Simulation summary

With r2SCAN meta-GGA, we obtain for neutral Vac_{In} in In2GaAl3Sb6 (P-4m2) (24-site supercell) an average nearest-neighbor outward relaxation at the defect site of -0.205 Å and a maximum change in position of a host atom of 0.226 Å.
With HISS, we obtain for the (001) Tl2ZnF4 surface (I4/mmm) (20.7 Å thick film) a theoretical lowest direct band-gap energy E_dir of 5.412 eV.
Calculations on a two-dimensional structure of BiIn2SbTe6 (Pm) (2 monolayers) with r²SCAN+D3(BJ) yield a theoretical lowest direct band-gap energy E_dir of 0.432 eV.
With r²SCAN+rVV10, we obtain for Se2O (C2) a median photon energy hν for optical transitions of 4.086 eV.
With DFT-LDA, we obtain for NiRhAl4 (P4/mmm) a DOS within ~0.4 eV of E_F of 0.460 states/eV per atom.
Calculations on the (11-20) CsY2TlSe4 surface (P-6m2) (6.2 Å thick film) with DFT (PBEsol) yield a valence band maximum below the vacuum level of 4.06 eV.
With v2-sregTM, we obtain for ScInSnF6 (P3) an electron effective mass m* of 0.77 m_e.
Calculations on HgZnS2 (Pmc21) with SevenNet-l3i5 (machine-learned potential) yield a bulk modulus K of 56 GPa.
With HSE06 hybrid DFT, we obtain for the (100) YInSe3 surface (P21/m) (13.9 Å thick film) a CBM depth below vacuum of 3.60 eV.
Calculations on Hf2C (Fd-3m) with r2SCAN meta-GGA yield a unit-cell edge length a of 9.244 Å, a density of 12.41 g/cm3, a mean nearest-neighbour distance of 2.261 Å and a closest atom–atom distance of 2.261 Å.
With HSE06 hybrid DFT, we obtain for Cd substituting for Cu in a sheet of CuC4N2H4Cl2 (1 in 4) a theoretical largest E_g near the Fermi energy of 3.011 eV and a theoretical HOMO-LUMO energy gap ΔE_HL of 3.011 eV.
Calculations on NaTl2AlF6 (Fm-3m) with PET-MAD-S 1.6 (machine-learned potential) yield a Hill shear modulus of 21.97 GPa, a Young's modulus (Voigt–Reuss–Hill average) of 57.74 GPa, a C11 of 82.00 GPa, a C12 of 36.80 GPa, a C44 of 21.55 GPa and a VRH Poisson's ratio of 0.315.